Computed values

According to DFT (r2SCAN), Cu2ThSi2(100) (P4/nmm) (8.2 Å thick) has a specific surface energy of 1.53 J/m2.
At the PBE+D3(BJ) level, a sheet of VS2 (P-3m1) (1L) shows an average distance from each atom to its closest neighbor of 2.344 angstrom, a thickness between the outermost atoms of 2.964 angstrom and an a-axis lattice constant of 3.145 angstrom.
According to PET-OMAD-S (machine-learned potential), rock-salt MgO(001) (10.5 Å thick) has a specific surface energy of 0.97 J/m2. When it is measured, the surface energy is 1.2 J/m² ((001) face, extrapolated to 0 K, cleavage or contact angle).
At the DFT-LDA level, a Mg_Ga center in GaN (Cmc21) (biaxial ε∥ = -1.2% on (11-20), doping level 1/16) (remark: doubtful) shows a total spin moment per cell of 0.245 μB and a highest spin moment of any atom of 0.027 μB.